DFT results

the VN(111)/Pca2_1-HfO2(111)/VN(111) junction in short circuit with V termination of both electrodes (thickness: 6 cation planes, electrodes: VN (B1) strained to the film, model: abrupt single-domain, P reference: cubic fluorite) was studied in LDA on r²SCAN+rVV10 geometries (remark: the same calculation in HSE06 missed its lab check; the electrode is strained by up to 7.3%; an electrode reconstructed), where its Φn (P pointing away from the interface) equals 1.11 eV, its Φn (P pointing toward the interface) equals 1.25 eV, its φBp at the interface where P points from the electrode into the film equals 3.18 eV and its hole Schottky barrier height with polarization pointing toward the interface equals 3.04 eV.
Within TASK on r²SCAN+rVV10 geometries, a slab of hexagonal wurtzite Al0.67Sc0.33N(0001) in contact on both sides with the (0001) surface of short-circuited titanium electrodes (single-domain film of 8 cation layers, zigzag-chain ordering of the minority cation, hcp Ti coherently strained to the film) (remark: the same calculation in HSE06 missed its lab check; an electrode reconstructed; an interface reacted) is found to have a Φn (P pointing away from the interface) of 1.16 eV, a Φn (P pointing toward the interface) of 1.46 eV, a φBp at the interface where P points from the electrode into the film of 2.72 eV and a hole Schottky barrier height with polarization pointing toward the interface of 2.43 eV.
Within LDA on r²SCAN+rVV10 geometries, a short-circuited VN(111)/AlN(0001)/VN(111) capacitor with a wurtzite film and N-terminated electrodes (single-domain film of 8 cation layers, sharp interfaces, rocksalt VN electrodes strained to the film lattice) (remark: the same calculation in HSE06 missed its lab check; the electrode is strained by up to 5.6%; an electrode reconstructed) is found to have a Φn (P pointing away from the interface) of 3.13 eV, a Φn (P pointing toward the interface) of 3.61 eV, a φBp at the interface where P points from the electrode into the film of 1.21 eV and a hole Schottky barrier height with polarization pointing toward the interface of 0.73 eV.
(0001)-oriented wurtzite-type AlN between W-terminated WN(0001) electrodes at zero bias (single-domain film of 8 cation layers, abrupt interfaces, NiAs-type WN coherently strained to the film) was studied in PBEsol with a finer k-mesh on r²SCAN+rVV10 geometries (remark: the same calculation in HSE06 missed its lab check), where its Φn (P pointing away from the interface) equals 1.87 eV, its Φn (P pointing toward the interface) equals 2.58 eV, its φBp at the interface where P points from the electrode into the film equals 2.37 eV and its hole Schottky barrier height with polarization pointing toward the interface equals 1.66 eV.